Simulation summary

| Compound | System | Functional | Remark | Permeation barrier (highest point on the lowest-barrier path through the glass, relative to the free gas) [eV] | Bottleneck energy of the easiest diffusion path through the glass, relative to the most stable site [eV] |
|---|---|---|---|---|---|
| a-HfSiO4 | one Kr atom, at the migration bottleneck of one glass model, inside a ring with 3 Hf, 4 Si and 7 O members, centred 1.6 Å from the nearest atom before gas insertion, tightest contact 2.69 Å from guest Kr to host O | r²SCAN on r²SCAN+rVV10 geometries | not checked against measurements; a learned potential made the glass | 3.03 | 2.92 |